First-principles data

r2SCAN meta-GGA gives silicon dangling bond with two Si neighbors and one O neighbor, near the interface of a HfO2/SiO2 bilayer on Si(001) (0.5 Å into the Si from interface 4, the lower (001) face of Si against SiO2, total charge 0, reaction: Si-H + H′2 → Si-H′ + HH′) (remark: one path at one site in one model; the same calculation in HSE06 missed its lab check) a reverse barrier of 2.29 eV.

rev-vdW-DF2//r2SCAN+rVV10 gives the etch step (*O)SnF3 + HF(g) + H2O(g) → *OH + H2O(g) + SnF4(g) (HF breaking the last Sn-O back bond, with H2O as the proton's relay; once the site has reacted with 2 HF; Sn in place of the reacting Si atom; the site also has a dative bond to *OH) on OH-terminated SiO2(101) (α-cristobalite, single silanols, 4.9 OH nm⁻²) (1.63 nm² surface cell) (remark: r2SCAN+rVV10 missed its lab check on barriers; a barrierless path may exist; a higher saddle may lie on the way; other bonds change too; the saddle covers only a later part of the step; the saddle covers only part of the step) a reverse barrier (from the adsorbed products) of 0.54 eV.

HSE06 hybrid DFT predicts that an O vacancy near the interface of amorphous Al2O3 on amorphous InGa3Zn2O8 (5.1 Å into the amorphous Al2O3 from interface 2, total charge +2, reaction: H in the O vacancy + H on a nearby anion → the vacancy + H2) (remark: one path at one site in one model; the H2 is bound to the site; not checked against measurements) has a reverse barrier of 0.07 eV.

r2SCAN+rVV10 gives the etch step (*Ge)GeF3 + HF(g) → *GeH + GeF4(g) (HF breaking the last Ge-Ge back bond; once the site has reacted with 2 HF) on Ge(111) with a monolayer of H (one on each outermost Ge atom) (1.25 nm² surface cell) (remark: this method missed its lab check on barriers; a barrierless path may exist; may include the relief of strain in an etched pit; other bonds change too) a reverse barrier (from an intermediate) of 0.76 eV.

HSE06-D3(BJ)//r2SCAN+rVV10 predicts that the etch step Br2(g) → Br (on 1 Mg) + Br (on 1 O) (Br2 breaking its Br-Br bond) on clean MgO(100) surface (1.41 nm² surface cell) (remark: not checked against measurements; the product is barely a minimum) has a reverse barrier of 0.08 eV.

HSE06-D3(BJ)//r2SCAN+rVV10 with a ωB97M-V cluster correction predicts that the etch step (*Ge)(*Si)SiCl2 + HCl(g) → (*Si)SiCl3 + *GeH (HCl breaking the Si-Ge back bond; once the site has reacted with 1 HCl) on Si0.5Ge0.5(100)(2×1) with one Cl per dimer atom (1.22 nm² surface cell) (remark: r2SCAN+rVV10 missed its lab check on barriers; includes the strain of a crowded layer; one random arrangement of the alloy; other bonds change too) has a reverse barrier of 1.09 eV.

HISS gives a regular O atom near the interface of amorphous Al2O3 on bixbyite In2O3(001) (1.9 Å into the amorphous Al2O3 from interface 1, total charge +1, reaction: O-H → H on another O, sought towards the channel's middle) (remark: one path at one site in one model; the products have a lower arrangement; not checked against measurements) a reverse barrier of 0.54 eV.

HSE06-D3(BJ)//r2SCAN+rVV10 gives the etch step (*Si)SiBr3 + HBr(g) → *SiH + SiBr4(g) (HBr breaking the last Si-Si back bond; once the site has reacted with 2 HBr) on Si(100)-(2×1):H with one H per dimer atom (1.18 nm² surface cell) (remark: r2SCAN+rVV10 missed its lab check on barriers; a lower path may exist; may include the relief of strain in an etched pit) a reverse barrier (from the adsorbed products) of 2.78 eV.